First-principles data

- defect chalcopyrite manganese selenogallate: r²SCAN+rVV10 enthalpy of formation -0.77 eV per atom
- CaMgZr2N4 (R3m): DFT-r2SCAN total magnetic moment per atom 0.00 Bohr magnetons per atom
- Cs4In3AlTe8 (Cc): r²SCAN+rVV10 shear modulus 7 GPa, modulus of elasticity 18 GPa
- Na5Mg10In4GaTe20 (I-4): derived from HSE06, and from the study of doping limits (r²SCAN+rVV10, against HSE06's band edges) width of the Fermi-level window between the doping limits 0.59 eV